W2Mo5CrN8 (tungsten molybdenum chromium nitride) [P3m1, #156] | DFT-PBEsol | DOS within ~0.4 eV of EF: 0.463 states/eV per atom | shear modulus (VRH average): 231.7 GPa | Young's modulus E in the Hill approximation: 578.8 GPa | stiffness matrix element C11: 661.9 GPa | stiffness matrix element C12: 222.2 GPa | stiffness matrix element C13: 222.2 GPa
CuGeNO [Pmc21, #26], (010) surface, film thickness 13.5 Å | DFT-PBEsol | electron affinity (EA): 5.11 eV
Pb3ZnSSe3 [Amm2, #38] | DFT-PBEsol | Debye temperature ΘD from the average sound velocity: 171.4 K
intermetallic La2Pt3AgSn4 [P-4m2, #115], V_La (q = 0) defect, 30-atom supercell, referenced to the pure elements | DFT-r2SCAN | formation energy: 4.34 eV
intermetallic AgCu2Al4 [R-3m, #166], V_Cu (q = 0) defect, supercell of 28 atoms | DFT-r2SCAN | mean outward NN displacement Δr around the defect: -0.027 angstrom | maximum atomic displacement in the host lattice: 0.070 angstrom
VRhAs (vanadium rhodium arsenide) [Pnma, #62], (100) surface, film thickness 12.1 Å | DFT-PBEsol (remark: doubtful) | DOS within ~0.2 eV of EF: 0.681 states/eV per atom | spin polarization P close to the Fermi level: 19.63 % | largest local spin magnetic moment μ_spin: 0.934 μB
CuBS2 [I-42d, #122], Pd_Cu defect, 1 out of 8 | DFT-r2SCAN | ΔE_sub: 1.09 eV
VPdS2 (vanadium palladium sulfide) [P-6m2, #187] | WC | DOS within ~0.2 eV of EF: 0.623 states/eV per atom | mean Fermi velocity ⟨vF⟩: 2.909 10⁵ m/s
Zr4N3 [I4/mmm], (100) surface, 9.1 Å film | DFT-r2SCAN | theoretical band gap Eg: 0.00 eV
Cu2Ge3O8 [C2/m, #12], (110) surface, film thickness 9.7 Å | HLE16 (remark: not the ground state) | E_vac − E_VBM: 8.31 eV
intermetallic SrPd4Ag [F-43m, #216], V_Ag (q = 0) defect, 24-atom supercell, referenced to the pure elements | SCAN (remark: doubtful: it includes the strain energy of another functional's geometry) | formation energy: 0.68 eV
Mo3MnGa2C2 (molybdenum manganese gallium carbide) [P3m1, #156], (11-20) surface, film thickness 6.0 Å | DFT-HSE06 | theoretical band gap Eg: 0.00 eV
AgAt [F-43m, #216], (110) surface, film thickness 9.4 Å | DFT-r2SCAN | electron affinity (EA): 3.94 eV
ZrP2O7 [Pnnm, #58], (001) surface, film thickness 10.9 Å | DFT-PBEsol | E_vac − E_VBM: 8.13 eV
intermetallic Sc3Ir2Cu [Cmmm, #65] | PET-OMat-S (machine-learned potential) | lowest zone-centre optic mode frequency (negative when imaginary): 56.61 cm⁻¹
intermetallic PrCd2, (10-10)-oriented slab, around 9 Å in thickness | DFT-r2SCAN | electron work function: 4.17 eV
InBiO2 (indium bismuth oxide) [R-3m, #166] | r2SCAN+rVV10+SOC | DOS within ~0.4 eV of EF: 0.135 states/eV per atom
PtPS [P213], (110) surface, 8.2 Å film | PET-MAD-S 1.6 (machine-learned potential) | specific surface energy: 0.80 J m-2
intermetallic V3Al [Pm-3n, #223], Fe_Al defect, 1 out of 8 | DFT-r2SCAN | DOS within ~0.4 eV of EF: 1.137 states/eV per atom | spin polarization P close to the Fermi level: -12.77 % | M_tot per cell: 10.06 μB | largest local spin magnetic moment μ_spin: 1.996 μB
Fe2Pd8Al [C2/m] | EAM (force field) | lowest zone-centre optic mode frequency (negative when imaginary): 84.35 cm⁻¹
NiAlP (nickel aluminum phosphide), (110)-oriented slab, ~12 Å thick, indexed on the ordered crystal's axes, outermost Al replaced by Ga | DFT-PBEsol | electron work function: 4.65 eV
MgCdHgS3 [Imm2], (010) surface, 10.3 Å film | DFT (LDA) (remark: doubtful: it includes the strain energy of another functional's geometry) | specific surface energy: 0.51 J m-2
In4Al4As3Sb5 [Cm, #8], Sb_As (q = 0) defect (site 1 of 2), 32-atom supercell, referenced to the pure elements | PET-MAD-S 1.6 (machine-learned potential) | formation energy: 0.50 eV
intermetallic Pd7Au2 [C2/m, #12] | DFT-r2SCAN | volumetric mass density: 13.57 g/cm3 | avg. NN distance rNN: 2.765 angstrom | lattice constant a: 11.86 angstrom | b-axis lattice constant: 3.955 angstrom | unit-cell edge length c: 6.260 angstrom | conventional-cell β: 108.4 deg